ordered Zr₂.₅Ti₂.₅Ge₃ in Amm2, orthorhombic | DFT-r2SCAN | colour CIELAB (L*): 78 | colour CIELAB (a*): -2 | colour CIELAB (b*): 5 | colour CIELAB (C*): 5
MoNiP in P6̄2m, hexagonal | DFT-r2SCAN | colour CIELAB (L*): 76 | colour CIELAB (a*): 0.00 | colour CIELAB (b*): 1 | colour CIELAB (C*): 1
MgIr2Si2 in P4/nmm | DFT-r2SCAN | colour CIELAB (L*): 79 | colour CIELAB (a*): 3 | colour CIELAB (b*): 0.00 | colour CIELAB (C*): 3
V₄WFe₅ in P4/mmm, tetragonal | DFT-r2SCAN | colour CIELAB (L*): 75 | colour CIELAB (a*): 3 | colour CIELAB (b*): -3 | colour CIELAB (C*): 4
Sr₂Pt₄AlSi₃ in P4̄m2, tetragonal | DFT-r2SCAN | colour CIELAB (L*): 80 | colour CIELAB (a*): 0.00 | colour CIELAB (b*): 8 | colour CIELAB (C*): 8
Pd₈Ge₂Te in C2/m, monoclinic | DFT-r2SCAN | colour CIELAB (L*): 78 | colour CIELAB (a*): 2 | colour CIELAB (b*): 5 | colour CIELAB (C*): 6
beta-nickel monoaluminide | DFT-r2SCAN | colour CIELAB (L*): 66 | colour CIELAB (a*): 2 | colour CIELAB (b*): -17 | colour CIELAB (C*): 17
Ti₈Al₄CO₃ in P3̄m1, trigonal | DFT-r2SCAN | colour CIELAB (L*): 78 | colour CIELAB (a*): 0.00 | colour CIELAB (b*): 6 | colour CIELAB (C*): 6
Sc₅Rh₆In in Cmmm, orthorhombic | DFT-r2SCAN | colour CIELAB (L*): 73 | colour CIELAB (a*): 4 | colour CIELAB (b*): 16 | colour CIELAB (C*): 17
Sc₄MgAgGa₂ in R3̄m, rhombohedral | DFT-r2SCAN | colour CIELAB (L*): 77 | colour CIELAB (a*): 1 | colour CIELAB (b*): 3 | colour CIELAB (C*): 3
La₃P₂Te in P3̄m1, trigonal | r2SCAN+rVV10 | colour CIELAB (L*): 61 | colour CIELAB (a*): -1 | colour CIELAB (b*): -3 | colour CIELAB (C*): 3
La6Si2PBr3 in C2/m | r2SCAN+rVV10 | colour CIELAB (L*): 57 | colour CIELAB (a*): 2 | colour CIELAB (b*): -8 | colour CIELAB (C*): 8
Y₃Pt₂Al₉ in Immm, orthorhombic | DFT-r2SCAN | colour CIELAB (L*): 79 | colour CIELAB (a*): 0.00 | colour CIELAB (b*): 2 | colour CIELAB (C*): 2
La₃RuAu₂ in Cmmm, orthorhombic | DFT-r2SCAN | colour CIELAB (L*): 80 | colour CIELAB (a*): -2 | colour CIELAB (b*): 5 | colour CIELAB (C*): 5
ZrMnIr₂ in P4/mmm, tetragonal | DFT-r2SCAN | colour CIELAB (L*): 78 | colour CIELAB (a*): 0.00 | colour CIELAB (b*): -3 | colour CIELAB (C*): 3
Y3Bi2S in P-3m1 | r2SCAN+rVV10 | colour CIELAB (L*): 69 | colour CIELAB (a*): -1 | colour CIELAB (b*): -1 | colour CIELAB (C*): 1